DFT results

We ran ωB97X-D3(BJ) on gaseous Ni(CO)2⁻ (doublet, anion of: dicarbonylnickel) and found that its Ni-C distance (center to ligand) is 1.758 Å and its C-Ni-C angle is 180 degrees. We ran transition-state theory on optB88-vdW//r²SCAN+rVV10 on the reaction MoCl5 → MoCl4* + Cl* at a full inhibitor layer of acetylacetone (enol) (bound by Hacac → C5H7O2* + ½ H2; 2.7 per nm²), less one molecule per cell, on clean Co(0001) (1.47 nm² slab cell, gas phase at 10 Pa) (remark: not checked against measurements; the product can fall back, so it assumes a further step that takes 1 s; with estimated vibrations) and found that its log10 of the net rate per site in s⁻¹, ignoring competing reactions (250 °C) is -9.1, its log10 of the net rate per site in s⁻¹, ignoring competing reactions (400 °C) is -7.1 and its log10 of the net rate per site in s⁻¹, ignoring competing reactions (550 °C) is -5.8. When the Ru interstitial (Ru_i) in sinoite (Si2ON2) is calculated with DD-RSH-CAM (remark: a lower state may be missing; less sure for a partly filled d or f shell; the carriers may be the host's own; a charge may not be stable; the host's gap may be too wide; this method missed its lab check), the transition level above valence band (-2/-3) is 7.61 eV and the transition level below conduction band (-2/-3) is 0.50 eV. We ran r²SCAN + one-dimensional multiphonon theory with HSE06 coupling on the vacancy-As pair (V_O–As_Si) in alpha-quartz SiO2 in No. 154 (total spin moment of 1 μB in the 0 charge state and 0 μB in the -1 charge state) (remark: depends on where the coupling is taken; such values missed their lab check badly, and real capture can be far faster) and found that its direct multiphonon capture cross-section at 300 K (electron capture at charge 0) is 1.5e-14 cm².